Computed values

[RPA, on RPBE's structures] Ta2NbB2 (space group P4/mbm, No. 127), (001)-oriented surface, sites: 1: E_ads(F) from the RPA = -2.31 eV
[RPA, on RPBE's structures] Ta5C4 (space group I4/m), (001) surface, sites: 1: E_ads(F) from the RPA = -1.47 eV
[RPA, on RPBE's structures] L12 ZrAl3 (space group Pm-3m), (111) surface, sites: 1: E_ads(F) from the RPA = -1.06 eV
[RPA, on RPBE's structures] HfTaC2 (space group R-3m, No. 166), (10-14)-oriented surface, sites: 1: E_ads(F) from the RPA = -1.24 eV
[RPA, on RPBE's structures] ZrTiN2 (space group R-3m), (10-14) surface, sites: 1: E_ads(F) from the RPA = -2.12 eV
[RPA, on RPBE's structures] Zr2Cu (space group I4/mmm, No. 139), (110)-oriented surface, sites: 1: E_ads(F) from the RPA = -2.63 eV